Computed values

Crystal; Symmetry; Functional; Mean electron effective mass [m_e]
RaLa2PtO5; P4/mbm; r2SCAN; 0.82